Computed values

We ran r2SCAN-D4/SMD//B3LYP-D4 on the aqueous cleavage of the Si-O bond of Si(OH)2-O in the ring Si(OH)2O(Si(OH)2O) (a cluster model of strained SiO2) by water (3 further explicit waters, in pure water, associative path) (remark: this method missed its lab check; the change with temperature is unreliable) and found that its per-bond log10 TST rate (rate in s⁻¹) in water alone at T = 80 °C is 10.2 and its per-bond log10 TST rate (rate in s⁻¹) in water alone at T = 160 °C is 9.4.